DFT results

Within GGA-PBEsol, the (0 1 0) surface plane of orthorhombic barium dichloride (film 7.0 angstroms in thickness) is found to have an ionization potential (IP) of 7.06 eV.

Within r2SCAN meta-GGA, the (1 1 0) surface plane of ZrSiO4 (zirconium(IV) silicate) [F-43m] (film 8.8 angstroms in thickness) is found to have an ionization potential (IP) of 6.05 eV.

Within HSE06@PBE, the (1 0 0) surface plane of K2PtH4 [I4/mmm] (film 5.7 angstroms in thickness) is found to have an ionization potential (IP) of 5.72 eV.

Within GGA-PBEsol, the (10-10) surface of MgS [P63mc] (10.4 Å film) is found to have an ionization potential (IP) of 6.10 eV.